Computed values

Calculations on the reaction of BCl₃ with NH₃ to form BCl₂NH₂ and HCl in the gas phase with PBE0-D3(BJ)//ωB97X-D3(BJ) (remark: the same calculation in ωB97M-V missed its lab check on activation energies) yield a singlet TS enthalpy relative to isolated reactants (T = 298 K) of 4.8 kJ/mol.

Calculations on the bimolecular gas-phase exchange TiBr₄ + Si₂H₆ → TiHBr₃ + SiH₃SiH₂Br with CCSD(T)//ωB97X-D3(BJ) (remark: not checked against measurements; its basis overbinds saddles with such heavy atoms, so the barrier is probably too low) yield a singlet TS enthalpy relative to isolated reactants (T = 298 K) of 114.9 kJ/mol.

Calculations on the gas-phase reaction Al(acac)I2 → Al(CH3)I2 + CH3C(O)CHCO (acac: acetylacetonate) with rev-vdW-DF2//PBE0-D3(BJ) (remark: the same calculation in ωB97M-V missed its lab check on main-group barriers; the saddle lies below the separated products; a bond opens before this saddle, over an unknown barrier) yield a single-step activation enthalpy at 298 K of 257.1 kJ/mol.

With ωB97M-V//PBE0-D3(BJ), we obtain for the gas-phase reaction OCHNCO → NHCO + CO (remark: this method missed its lab check on main-group barriers) a single-step activation enthalpy at 298 K of 231.1 kJ/mol.

Calculations on the reaction of Co(CH₂CHCH₂)(CO)₃ with CH₃OH to form Co(CH₃O)(CO)₃ and CH₃CHCH₂ in the gas phase with r2SCAN-D4//ωB97X-D3(BJ) (remark: the same calculation in ωB97M-V missed its lab check on activation energies) yield an enthalpy barrier at 298 K with respect to the free reactants on the triplet potential energy surface of 140.1 kJ/mol.

Calculations on the gas-phase reaction P(iPr)3 → PH(iPr)2 + propene with PBE0-D3(BJ) (remark: not checked against measurements) yield a single-step enthalpy barrier at 298 K of 280.2 kJ/mol and an entropy change from reactants to transition state at 298 K and 1 bar, one step of 4 J/(mol K).

With PBE0-D3(BJ)//ωB97X-D3(BJ), we obtain for the gas-phase reaction Ru(tmm)(CO)2 + Si(NH2)(OSiH3)3 → RuH(NHSi(OSiH3)3)(tmm)(CO)2 (second reactant: a molecular model of an amino group on oxide; surface modeled: silicon oxynitride; tmm: trimethylenemethane) (remark: not checked against measurements) an enthalpy barrier at 298 K with respect to the free reactants on the triplet potential energy surface of 192.4 kJ/mol.

With ωB97M-V//ωB97X-D3(BJ), we obtain for the gas-phase silylation NbF5 + Si2Cl6 → Nb(SiCl3)F4 + SiCl3F (remark: not checked against measurements) a singlet TS enthalpy relative to isolated reactants (T = 298 K) of 118.0 kJ/mol.

With PBE0-D3(BJ), we obtain for the gas-phase reaction Hf(nPr)Cl3 → HfHCl3 + propene (remark: not checked against measurements; the saddle lies below the separated products) a single-step enthalpy barrier at 298 K of 115.7 kJ/mol and an entropy change from reactants to transition state at 298 K and 1 bar, one step of -13 J/(mol K).

With ωB97M-V//ωB97X-D3(BJ), we obtain for the gas-phase protolysis Ga(C2H5)3 + HCOOH → Ga(C2H5)2(HCOO) + C2H6 (remark: this method missed its lab check on activation energies) a singlet TS enthalpy relative to isolated reactants (T = 298 K) of -34.2 kJ/mol.

With r2SCAN-D4//ωB97X-D3(BJ), we obtain for the gas-phase reaction Mo(CO)5 + SiF(OH)(OSiH3)2 → MoH(OSiF(OSiH3)2)(CO)5 (second reactant: a molecular model of a silanol beside a fluoride; surface modeled: silica) (remark: not checked against measurements) a singlet TS enthalpy relative to isolated reactants (T = 298 K) of 61.8 kJ/mol.

With r2SCAN-D4//ωB97X-D3(BJ), we obtain for the gas-phase reaction NH3 + Si(OCH3)(OSiH3)3 → Si(OH)(OSiH3)3 + CH3NH2 (second reactant: a molecular model of a methoxy group; surface modeled: silica) (remark: not checked against measurements) a singlet TS enthalpy relative to isolated reactants (T = 298 K) of 261.9 kJ/mol.

With PW6B95-D3(BJ)//ωB97X-D3(BJ), we obtain for the bimolecular gas-phase exchange WF₆ + SiH₂Cl₂ → WClF₅ + SiH₂ClF (remark: not checked against measurements) a singlet TS enthalpy relative to isolated reactants (T = 298 K) of 111.1 kJ/mol.

With optB88-vdW//PBE0-D3(BJ), we obtain for the gas-phase reaction Al(CH2CHCH2)I2 → AlI + CH2CHCH2I (remark: the same calculation in ωB97M-V missed its lab check on main-group barriers; the saddle lies below the separated products; a bond opens before this saddle, over an unknown barrier) a single-step activation enthalpy at 298 K of 192.5 kJ/mol.

Calculations on the gas-phase protolysis TiF4 + (CH3)2NNH2 → Ti(CH3N(CH3)NH)F3 + HF with ωB97M-V//ωB97X-D3(BJ) (remark: this method missed its lab check on activation energies; the saddle lies below the separated products) yield a singlet TS enthalpy relative to isolated reactants (T = 298 K) of 22.5 kJ/mol.

With ωB97M-V//PBE0-D3(BJ), we obtain for the gas-phase reaction W(NMe2)6 → WH(NMe2)5 + MeN=CH2 (remark: not checked against measurements) a single-step enthalpy barrier at 298 K of 259.1 kJ/mol, a Gibbs free energy of activation at 298 K and 1 bar (one step) of 254 kJ/mol, a Gibbs free energy of activation at 500 K and 1 bar (one step) of 251 kJ/mol and a Gibbs free energy of activation at 700 K and 1 bar (one step) of 248 kJ/mol.

Calculations on the gas-phase abstraction Rh(acac)3 + H → Rh(CH3C(O)CHC(CH2)O)(acac)2 + H2 (acac: acetylacetonate) with ωB97M-V//ωB97X-D3(BJ) (remark: this method missed its lab check on activation energies) yield a H(TS) − H(separated reactants) at 298 K on the doublet (S = 1/2) surface of 29.3 kJ/mol.

With RPBE//PBE0-D3(BJ), we obtain for the gas-phase reaction HMe-amd → CH3NCCH2 + CH3NH2 (HMe-amd: N,N'-dimethylacetamidine) (remark: the same calculation in ωB97M-V missed its lab check on main-group barriers) a single-step activation enthalpy at 298 K of 285.5 kJ/mol.

With r2SCAN-D4//PBE0-D3(BJ), we obtain for the gas-phase reaction Al(NMe2)3 → AlH(NMe2)2 + MeN=CH2 (remark: not checked against measurements; the saddle lies below the separated products) a single-step enthalpy barrier at 298 K of 165.7 kJ/mol.

With ωB97M-V//ωB97X-D3(BJ), we obtain for the gas-phase oxidative addition Mo(CH2CHCH2)Cp(CO) + CH3CH2I → Mo(CH2CHCH2)(C2H5)CpI(CO) (remark: this method missed its lab check on activation energies; backside and radical paths weren't searched) a singlet TS enthalpy relative to isolated reactants (T = 298 K) of 70.4 kJ/mol.

Calculations on the gas-phase reaction Zr(OiPr)4 + H2O → Zr(OH)(OiPr)3 + iPrOH with PBE0-D3(BJ) (remark: not checked against measurements; the saddle lies below the separated products; the reactants first form a complex; the barrier from the reactants' complex may be much higher) yield a ΔH^‡ at 298 K for one step, referenced to isolated reactants of -15.8 kJ/mol and an entropy of activation at 298 K and 1 bar (elementary step, from separated reactants) of -195 J/(mol K).

With r2SCAN-D4//PBE0-D3(BJ), we obtain for the gas-phase reaction SnH3(vinyl) → SnH4 + C2H2 (remark: not checked against measurements) a single-step enthalpy barrier at 298 K of 328.0 kJ/mol.

With ωB97M(2)//PBE0-D3(BJ), we obtain for the gas-phase reaction Ta(vinyl)Cl4 → TaHCl4 + C2H2 (remark: not checked against measurements; the saddle lies below the separated products) a single-step enthalpy barrier at 298 K of 164.3 kJ/mol.

With r2SCAN-D4//PBE0-D3(BJ), we obtain for the gas-phase reaction AlH2Cp → AlH + CpH (remark: the same calculation in ωB97M-V missed its lab check on main-group barriers; the saddle lies below the separated products; a bond opens before this saddle, over an unknown barrier) a single-step activation enthalpy at 298 K of 196.4 kJ/mol.

With ωB97M(2)//PBE0-D3(BJ), we obtain for the gas-phase reaction SeH(NiPr2) → Se + HNiPr2 (remark: not checked against measurements; the products need a change of spin) a single-step enthalpy barrier at 298 K of 131.8 kJ/mol.

Calculations on the gas-phase reaction Si3H8 → SiH3SiSiH3 + H2 with ωB97M-V//PBE0-D3(BJ) (remark: this method missed its lab check on main-group barriers; the saddle lies below the separated products) yield a single-step activation enthalpy at 298 K of 195.1 kJ/mol.

With ωB97M-V//ωB97X-D3(BJ), we obtain for the gas-phase reaction Hf(CH3O)3Cp + Si(OH)(CH3)(OSiH3)2 → Hf(OSi(CH3)(OSiH3)2)(CH3O)3 + CpH (second reactant: a molecular model of a silanol beside a methyl; surface modeled: a low-k organosilicate) (remark: not checked against measurements; another of the model's groups binds in the highest saddle, which may lie too low) a singlet TS enthalpy relative to isolated reactants (T = 298 K) of 17.7 kJ/mol.

Calculations on the gas-phase reaction Al(N(CH3)2)2(MeCp) → AlH(N(CH3)2)2 + cyclo[C(CH2)CHCHCHCH] with PBE0-D3(BJ) (remark: the same calculation in ωB97M-V missed its lab check on main-group barriers; a bond opens before this saddle, over an unknown barrier) yield a single-step activation enthalpy at 298 K of 201.8 kJ/mol and an Eyring activation entropy at 298 K and 1 bar (single step) of -1 J/(mol K).

Calculations on the gas-phase oxidative addition MoCp(CO)(NO) + H2O → MoHCp(OH)(CO)(NO) with CCSD(T)//ωB97X-D3(BJ) (ωB97X-V for some structures) (remark: the same calculation in ωB97M-V missed its lab check on activation energies; its basis overbinds saddles with such heavy atoms, so the barrier is probably too low) yield a singlet TS enthalpy relative to isolated reactants (T = 298 K) of 1.6 kJ/mol.

Calculations on the bimolecular gas-phase exchange TiI₄ + SiH₂Cl₂ → TiHI₃ + SiHCl₂I with CCSD(T)//ωB97X-D3(BJ) (remark: not checked against measurements; its basis overbinds saddles with such heavy atoms, so the barrier is probably too low) yield a singlet TS enthalpy relative to isolated reactants (T = 298 K) of 107.5 kJ/mol.

Calculations on the gas-phase reaction As(nPr)3 → AsH(nPr)2 + propene with PBE0-D3(BJ) (remark: not checked against measurements) yield a single-step enthalpy barrier at 298 K of 258.4 kJ/mol and an entropy change from reactants to transition state at 298 K and 1 bar, one step of 9 J/(mol K).

With PBE0-D3(BJ), we obtain for the gas-phase reaction TiMe4 + H2S → TiMe3(SH) + CH4 (remark: not checked against measurements; the barrier from the reactants' complex may be much higher) a ΔH^‡ at 298 K for one step, referenced to isolated reactants of 25.8 kJ/mol and an entropy of activation at 298 K and 1 bar (elementary step, from separated reactants) of -146 J/(mol K).